DFT results

Calculations on the recoil ejection of HfCl from the surface of amorphous HfO2 with 6.7 OH per nm², then modified (added HCl: 0.8 per nm²) (center-of-mass impulse on HfCl along the outward normal, with its Hf atom 3.26 Å below the highest atom and 6 Hf-O bonds to the substrate, cell area 1.19 nm², T = 0 K) with r2SCAN meta-GGA (remark: a learned potential made the glass; on a coarse k-mesh that may miss the band edges) yield a calculated pre-recoil slab bandgap of 4.23 eV.